{"compound": "SrInAlTe4", "system": "(100) film, about 12 Å thick (on the ordered crystal's own axes), with Se for the outermost Te", "method": "PBEsol", "ionization potential (IP) [eV]": 5.49}
{"compound": "Mg2C", "space_group": "Fm-3m", "system": "(110) surface, 11.5 Å film", "method": "r²SCAN", "ionization potential (IP) [eV]": 4.07}
{"compound": "Hf3Se4Te2", "space_group": "#12", "system": "sheet, 1L", "method": "r2SCAN+D3(BJ)", "ionization potential (IP) [eV]": 5.19}
{"compound": "(110) calcium silicon nitride surface", "space_group": "#122", "system": "film 5.5 angstroms in thickness", "method": "LDA", "ionization potential (IP) [eV]": 4.16}
{"compound": "(110) Ba2Ti3Se8 surface", "space_group": "#12", "system": "film 19.8 angstroms in thickness", "method": "LDA", "ionization potential (IP) [eV]": 4.71}
{"compound": "ordered PtS0.5Te1.5", "space_group": "#12", "system": "sheet, 1L", "method": "r2SCAN+D3(BJ)-ATM+SOC", "ionization potential (IP) [eV]": 4.65}
{"compound": "HgGaTeI", "system": "sheet", "method": "r2SCAN+rVV10", "remark": "doubtful", "ionization potential (IP) [eV]": 5.74}
{"compound": "platinum disulfide", "system": "iron-on-platinum substitution (Fe_{Pt}) in a sheet, 8.33% Fe-doped", "method": "HSE06", "remark": "doubtful", "ionization potential (IP) [eV]": 6.92}
{"compound": "HfPt2S6", "space_group": "R-3", "system": "sheet, 2 layers", "method": "r2SCAN+D3(BJ)", "ionization potential (IP) [eV]": 6.37}
{"compound": "SrTe", "space_group": "P63/mmc", "system": "(10-10) surface, 8.0 Å film", "method": "HSE06", "ionization potential (IP) [eV]": 5.66}
{"compound": "(001) CoSeS surface", "space_group": "#198", "system": "film 5.6 angstroms in thickness", "method": "PBEsol", "ionization potential (IP) [eV]": 4.84}
{"compound": "(110) aluminum monoxycarbide surface", "space_group": "#122", "system": "film 6.2 angstroms in thickness", "method": "HSEsol", "ionization potential (IP) [eV]": 5.83}
{"compound": "(010) ordered Mg0.4Zn0.6S0.8Se0.2 surface", "space_group": "#8", "system": "film 5.9 angstroms in thickness", "method": "HISS+SOC", "ionization potential (IP) [eV]": 6.99}
{"compound": "(11-20) CsCaInBr6 surface", "space_group": "#149", "system": "film 10.8 angstroms in thickness", "method": "PBEsol", "ionization potential (IP) [eV]": 6.63}
{"compound": "ordered Cs0.8K0.2H", "system": "(11-20) film, roughly 9 angstroms thick, using the ordered phase's crystallographic axes, outermost cesium atoms replaced by rubidium", "method": "r²SCAN", "ionization potential (IP) [eV]": 3.43}
{"compound": "(11-20) Ba4N2HBr surface", "space_group": "#166", "system": "film 8.0 angstroms in thickness", "method": "PBEsol", "ionization potential (IP) [eV]": 2.32}